Computed values

- cubic Rh7Pd [Fm-3m, No. 225]: r2SCAN meta-GGA mean Bader basin volume V_Bader of Rh 13.9 Å³, mean Bader basin volume V_Bader of Pd 13.7 Å³
- K3BiO4 [P-1]: r2SCAN meta-GGA mean Bader basin volume V_Bader of K 20.2 Å³, mean Bader basin volume V_Bader of Bi 16.3 Å³, mean Bader basin volume V_Bader of O 18.5 Å³
- cubic ScZrNiCu [F-43m, No. 216]: r2SCAN meta-GGA mean Bader basin volume V_Bader of Sc 10.9 Å³, mean Bader basin volume V_Bader of Zr 15.3 Å³, mean Bader basin volume V_Bader of Ni 20.6 Å³, mean Bader basin volume V_Bader of Cu 19.3 Å³
- cubic TiNbCrMn [F-43m, No. 216]: r2SCAN meta-GGA mean Bader basin volume V_Bader of Ti 10.3 Å³, mean Bader basin volume V_Bader of Nb 16.1 Å³, mean Bader basin volume V_Bader of Cr 14.8 Å³, mean Bader basin volume V_Bader of Mn 16.2 Å³
- monoclinic Sr3Y2UP6 [C2/m, No. 12]: r2SCAN+rVV10 mean Bader basin volume V_Bader of Sr 19.1 Å³, mean Bader basin volume V_Bader of Y 15.4 Å³, mean Bader basin volume V_Bader of U 19.3 Å³, mean Bader basin volume V_Bader of P 32.6 Å³
- tetragonal MnPd5Sn [P4/mmm, No. 123]: r2SCAN meta-GGA mean Bader basin volume V_Bader of Mn 11.0 Å³, mean Bader basin volume V_Bader of Pd 17.6 Å³, mean Bader basin volume V_Bader of Sn 17.3 Å³
- Ta6RhIr [Pm-3]: r2SCAN meta-GGA mean Bader basin volume V_Bader of Ta 15.3 Å³, mean Bader basin volume V_Bader of Rh 20.7 Å³, mean Bader basin volume V_Bader of Ir 23.2 Å³
- monoclinic Th2Ni2Te [C2/m, No. 12]: r2SCAN meta-GGA mean Bader basin volume V_Bader of Th 24.4 Å³, mean Bader basin volume V_Bader of Ni 17.4 Å³, mean Bader basin volume V_Bader of Te 38.7 Å³